AgPbAsS4 (space group I-4, tetragonal); HSE06; calculated energy gap 2.41 eV
Mg2Hg2SSe3 (space group P3m1, trigonal); SCAN0; calculated energy gap 1.93 eV
IrRhPb4 (space group P4/mmm); BLYP; calculated energy gap 0.00 eV
AlGaTl3Sb5 (space group Imm2, orthorhombic), +1.6% biaxial strain in the (010) plane; OFR2; calculated energy gap 0.00 eV
TaTi4C5 (space group I4/m, tetragonal), at 5 GPa; HSEsol+SOC; calculated energy gap 0.00 eV
In4Hf3PbTe4 (space group Pm); HISS; calculated energy gap 0.00 eV
In4Rh3 (space group R-3m, rhombohedral); LDA; calculated energy gap 0.00 eV
PtN2O2 (space group R-3m, rhombohedral); rev-vdW-DF2; calculated energy gap 1.56 eV